{"compound": "monoclinic CuO8P2Sr2", "space_group": "No. 12", "method": "r2SCAN", "magnitude of e²qQ/h at the Cu site [MHz]": 35.2, "highest Cu NQR frequency [MHz]": 17.6, "EFG Vzz (P) [×10²¹ V/m²]": -2.05, "asymmetry parameter of the electric field gradient at P": 0.95}